formula; space group; case; theory; remark; result
BaPdS2; Cmcm; -; HSE06; -; calculated energy band gap 1.32 eV
Zr4ZnGa3; Pmm2, orthorhombic; (001) slab; the study of adsorption in HSE06+D4 (starting from r2SCAN's structures); on one of two sides that nearly tie; "HSE06+D4 adsorption energy of hydrogen -0.79 eV; E_ads(H) − E_ads(N) (HSE06+D4) 1.30 eV"